Simulation summary

## low-cristobalite SiO$_{2}$ (101) facet terminated by single silanols at 4.9/nm², C atom (in C10H18HfNO; bonded to H, 2 C and Hf; one of 5 alike) of the adsorbed product of the step O-Hf(C5H5)(NMe2)2* + iPrOH → O-Hf(C5H5)(NMe2)(OiPr)* + HNMe2 (earlier: HfCp(NMe2)3 binds at O-H and loses NMe2 as HNMe2), coverage 0.61 × 10¹⁴ cm⁻²
r2SCAN+rVV10 results
remark: the product may have lower forms
bond distance R(C–H): 1.08 Å
shortest C-C bond distance: 1.41 Å
longest C–C bond length: 1.42 Å
bond distance R(C–Hf): 2.55 Å
height h above the top non-H atom of the adsorbate-free slab: 2.8 Å